CoNiB2 (100) surface in P2_1/m, 7.4 Å film by GGA-PBE => work function 5.0 eV
PtCoGeSi (110) surface in P4mm, 4.6 Å film by GGA-PBEsol => work function 5.0 eV
OsPt4 in R-3m, (10-11) surface, 4.8 Å film by LDA => work function 5.9 eV
Ni2GeSi in Pmm2, (110) surface, 4.6 Å film by r²SCAN => work function 4.8 eV
cobalt monophosphide (CoP), thin film exposing the (001) face, about 11 Å thick, with As for the outermost P by GGA-PBE => work function 4.7 eV
cobalt distannide (CoSn2) in I4/mcm, (101) facet, 10.2 Å film by LDA => work function 4.6 eV
GaNbS2Se2 in Pm, sheet, 1 layer by LDA => work function 5.8 eV
NaSnSb (10-10) surface in P6_3mc, 14.9 Å film by GGA-PBE => work function 4.2 eV
PbSiO4 in Pmn21, (100) surface, 9.0 Å film by LDA => work function 7.1 eV
InGaAlSb3 (100) surface in Imm2, 6.6 Å film by GGA-PBEsol (remark: doubtful) => work function 4.6 eV
Au6Ag (001) surface in C2/m, 19.1 Å film by GGA-PBEsol => work function 5.1 eV
rock-salt InN in Fm-3m, (001) surface, 11.6 Å film by r²SCAN => work function 4.3 eV